Simulation summary

When Zr2RhCu (Amm2) is calculated with r2SCAN meta-GGA, the plasma frequency is 3.38 eV, the rms Fermi velocity is 3.05 ×10⁵ m/s, the resistivity times mean free path is 14.6 ×10⁻¹⁶ Ω m², the lowest plasma frequency is 3.13 eV, the highest plasma frequency is 3.54 eV and the resistivity times mean free path along best axis is 12.8 ×10⁻¹⁶ Ω m².
We ran r2SCAN meta-GGA on AlCa2Ge2 (C2/m, no. 12) and found that its plasma frequency is 1.30 eV, its rms Fermi velocity is 3.20 ×10⁵ m/s, its resistivity times mean free path is 102 ×10⁻¹⁶ Ω m², its lowest plasma frequency is 0.89 eV, its highest plasma frequency is 1.75 eV and its resistivity times mean free path along best axis is 60.3 ×10⁻¹⁶ Ω m².
When AlTi2Sb3 (P-4m2, no. 115) is calculated with r2SCAN meta-GGA, the plasma frequency is 3.40 eV, the rms Fermi velocity is 4.57 ×10⁵ m/s, the resistivity times mean free path is 20.7 ×10⁻¹⁶ Ω m², the lowest plasma frequency is 1.53 eV, the highest plasma frequency is 4.02 eV and the resistivity times mean free path along best axis is 14.9 ×10⁻¹⁶ Ω m².
We ran r2SCAN meta-GGA on SnNiS (Pca21, no. 29) and found that its plasma frequency is 0.84 eV, its rms Fermi velocity is 2.15 ×10⁵ m/s, its resistivity times mean free path is 157 ×10⁻¹⁶ Ω m², its lowest plasma frequency is 0.63 eV, its highest plasma frequency is 1.03 eV and its resistivity times mean free path along best axis is 111 ×10⁻¹⁶ Ω m².
When InAg2Mg5 (I4/mcm, no. 140) is calculated with r2SCAN meta-GGA, the plasma frequency is 5.02 eV, the rms Fermi velocity is 8.23 ×10⁵ m/s, the resistivity times mean free path is 17.2 ×10⁻¹⁶ Ω m², the lowest plasma frequency is 5.02 eV, the highest plasma frequency is 5.03 eV and the resistivity times mean free path along best axis is 17.1 ×10⁻¹⁶ Ω m².
We ran r2SCAN meta-GGA on Pd6Ni2Fe (P-3, no. 147) and found that its plasma frequency is 5.10 eV, its rms Fermi velocity is 4.60 ×10⁵ m/s, its resistivity times mean free path is 11.5 ×10⁻¹⁶ Ω m², its lowest plasma frequency is 4.55 eV, its highest plasma frequency is 6.05 eV and its resistivity times mean free path along best axis is 7.63 ×10⁻¹⁶ Ω m².
We ran r2SCAN meta-GGA on ScTiSi (P-62m) and found that its plasma frequency is 1.94 eV, its rms Fermi velocity is 1.86 ×10⁵ m/s, its resistivity times mean free path is 29.1 ×10⁻¹⁶ Ω m², its lowest plasma frequency is 1.93 eV, its highest plasma frequency is 1.96 eV and its resistivity times mean free path along best axis is 28.6 ×10⁻¹⁶ Ω m².
When AlRu4Zr3 (Pmmm, no. 47) is calculated with r2SCAN meta-GGA, the plasma frequency is 4.39 eV, the rms Fermi velocity is 6.69 ×10⁵ m/s, the resistivity times mean free path is 17.9 ×10⁻¹⁶ Ω m², the lowest plasma frequency is 3.53 eV, the highest plasma frequency is 5.24 eV and the resistivity times mean free path along best axis is 13.5 ×10⁻¹⁶ Ω m².
We ran r2SCAN meta-GGA on AlAu3Mg (Pmmm, no. 47) and found that its plasma frequency is 7.15 eV, its rms Fermi velocity is 11.3 ×10⁵ m/s, its resistivity times mean free path is 11.3 ×10⁻¹⁶ Ω m², its lowest plasma frequency is 6.73 eV, its highest plasma frequency is 7.68 eV and its resistivity times mean free path along best axis is 10.3 ×10⁻¹⁶ Ω m².
When SnPt2Rh8 (C2/m, no. 12) is calculated with r2SCAN meta-GGA, the plasma frequency is 3.79 eV, the rms Fermi velocity is 2.54 ×10⁵ m/s, the resistivity times mean free path is 9.50 ×10⁻¹⁶ Ω m², the lowest plasma frequency is 3.33 eV, the highest plasma frequency is 4.30 eV and the resistivity times mean free path along best axis is 7.32 ×10⁻¹⁶ Ω m².
We ran r2SCAN meta-GGA on Y3Cu (P4/mmm) and found that its plasma frequency is 2.08 eV, its rms Fermi velocity is 2.25 ×10⁵ m/s, its resistivity times mean free path is 28.2 ×10⁻¹⁶ Ω m², its lowest plasma frequency is 1.08 eV, its highest plasma frequency is 2.44 eV and its resistivity times mean free path along best axis is 21.4 ×10⁻¹⁶ Ω m².
We ran r2SCAN meta-GGA on Cr7Mo6 (R-3m, no. 166) and found that its plasma frequency is 3.11 eV, its rms Fermi velocity is 2.21 ×10⁵ m/s, its resistivity times mean free path is 12.7 ×10⁻¹⁶ Ω m², its lowest plasma frequency is 2.92 eV, its highest plasma frequency is 3.46 eV and its resistivity times mean free path along best axis is 10.1 ×10⁻¹⁶ Ω m².
We ran r2SCAN meta-GGA on Al15Pt7Ti8 (Imm2, no. 44) and found that its plasma frequency is 0.57 eV, its rms Fermi velocity is 1.38 ×10⁵ m/s, its resistivity times mean free path is 229 ×10⁻¹⁶ Ω m², its lowest plasma frequency is 0.55 eV, its highest plasma frequency is 0.59 eV and its resistivity times mean free path along best axis is 220 ×10⁻¹⁶ Ω m².
When AuRhNi2Sc4 (R-3m, no. 166) is calculated with r2SCAN meta-GGA, the plasma frequency is 5.47 eV, the rms Fermi velocity is 5.62 ×10⁵ m/s, the resistivity times mean free path is 9.70 ×10⁻¹⁶ Ω m², the lowest plasma frequency is 5.33 eV, the highest plasma frequency is 5.53 eV and the resistivity times mean free path along best axis is 9.50 ×10⁻¹⁶ Ω m².
We ran r2SCAN meta-GGA on Zr2TiNi3PdAs4 (Pm) and found that its plasma frequency is 0.94 eV, its rms Fermi velocity is 2.06 ×10⁵ m/s, its resistivity times mean free path is 128 ×10⁻¹⁶ Ω m², its lowest plasma frequency is 0.75 eV, its highest plasma frequency is 1.05 eV and its resistivity times mean free path along best axis is 104 ×10⁻¹⁶ Ω m².
When SnFe5 (C2/m, no. 12) is calculated with r2SCAN meta-GGA, the plasma frequency is 5.16 eV, the rms Fermi velocity is 5.27 ×10⁵ m/s, the resistivity times mean free path is 11.5 ×10⁻¹⁶ Ω m², the lowest plasma frequency is 4.71 eV, the highest plasma frequency is 5.48 eV and the resistivity times mean free path along best axis is 10.8 ×10⁻¹⁶ Ω m².
We ran r2SCAN meta-GGA on Ga5NbTi6 (Immm, no. 71) and found that its plasma frequency is 2.08 eV, its rms Fermi velocity is 2.02 ×10⁵ m/s, its resistivity times mean free path is 23.8 ×10⁻¹⁶ Ω m², its lowest plasma frequency is 1.79 eV, its highest plasma frequency is 2.29 eV and its resistivity times mean free path along best axis is 20.7 ×10⁻¹⁶ Ω m².
When Zn5Ni6Y3 (Immm, no. 71) is calculated with r2SCAN meta-GGA, the plasma frequency is 3.54 eV, the rms Fermi velocity is 3.49 ×10⁵ m/s, the resistivity times mean free path is 14.6 ×10⁻¹⁶ Ω m², the lowest plasma frequency is 3.10 eV, the highest plasma frequency is 4.27 eV and the resistivity times mean free path along best axis is 10.2 ×10⁻¹⁶ Ω m².
When YNiGa2Al2 (Cmcm) is calculated with r2SCAN meta-GGA, the plasma frequency is 4.38 eV, the rms Fermi velocity is 6.15 ×10⁵ m/s, the resistivity times mean free path is 17.2 ×10⁻¹⁶ Ω m², the lowest plasma frequency is 3.06 eV, the highest plasma frequency is 5.07 eV and the resistivity times mean free path along best axis is 13.1 ×10⁻¹⁶ Ω m².
When YPt4Ga6 (P-6m2) is calculated with r2SCAN meta-GGA, the plasma frequency is 5.00 eV, the rms Fermi velocity is 6.76 ×10⁵ m/s, the resistivity times mean free path is 14.5 ×10⁻¹⁶ Ω m², the lowest plasma frequency is 4.44 eV, the highest plasma frequency is 5.96 eV and the resistivity times mean free path along best axis is 10.8 ×10⁻¹⁶ Ω m².
When LaAg3 (Cmcm) is calculated with r2SCAN meta-GGA, the plasma frequency is 4.01 eV, the rms Fermi velocity is 5.41 ×10⁵ m/s, the resistivity times mean free path is 17.5 ×10⁻¹⁶ Ω m², the lowest plasma frequency is 2.70 eV, the highest plasma frequency is 4.55 eV and the resistivity times mean free path along best axis is 13.9 ×10⁻¹⁶ Ω m².
When Sc3Al2B2 (Cmmm) is calculated with r2SCAN meta-GGA, the plasma frequency is 2.80 eV, the rms Fermi velocity is 3.86 ×10⁵ m/s, the resistivity times mean free path is 26.8 ×10⁻¹⁶ Ω m², the lowest plasma frequency is 1.48 eV, the highest plasma frequency is 3.76 eV and the resistivity times mean free path along best axis is 16.6 ×10⁻¹⁶ Ω m².
We ran r2SCAN meta-GGA on SnIn4Au5 (I4/m, no. 87) and found that its plasma frequency is 7.63 eV, its rms Fermi velocity is 12.0 ×10⁵ m/s, its resistivity times mean free path is 10.7 ×10⁻¹⁶ Ω m², its lowest plasma frequency is 7.50 eV, its highest plasma frequency is 7.69 eV and its resistivity times mean free path along best axis is 10.5 ×10⁻¹⁶ Ω m².
We ran r2SCAN meta-GGA on CuSc2Se (Cmcm, no. 63) and found that its plasma frequency is 3.10 eV, its rms Fermi velocity is 3.69 ×10⁵ m/s, its resistivity times mean free path is 19.5 ×10⁻¹⁶ Ω m², its lowest plasma frequency is 1.84 eV, its highest plasma frequency is 3.88 eV and its resistivity times mean free path along best axis is 12.8 ×10⁻¹⁶ Ω m².